We ran transition-state theory on rev-vdW-DF2//r²SCAN+rVV10 on the reaction [C4H10Si]H* + Ru(EtCp)2 → [C4H10Si]Ru(EtCp)* + EtCpH (Ru(EtCp)2 = bis(ethylcyclopentadienyl)ruthenium) at a full inhibitor layer of butylsilane (bound by SiH3(nBu) → SiC4H11* + ½ H2; 5.6 per nm²), less one molecule per cell, on bare TiN(100) (1.78 nm² cell, gas at 10 Pa) (remark: not checked against measurements; from a constrained structure, not a true saddle; other bonds change too; with estimated vibrations) and found that its Arrhenius activation energy referenced to the adsorbed state at 250 °C is 5.64 eV, its log10(k/s⁻¹) from the adsorbed state at 250 °C is -40.8 and its log10 of the reaction probability at 250 °C is -54.8.

When bis(cyclopentadienyl)dimethylhafnium adsorbed on a full inhibitor layer of acetylacetone (enol) (bound by Hacac → C5H7O2* + ½ H2; 2.5 per nm²), less one molecule per cell, on clean ruthenium (0001) surface (in-plane cell area 1.57 nm², pressure of the gas 10 Pa) is calculated with transition-state theory on r²SCAN+rVV10 (remark: not checked against measurements; with estimated vibrations), the lg θ_eq for molecular adsorption at 250 °C, with no reactions considered is -3.2.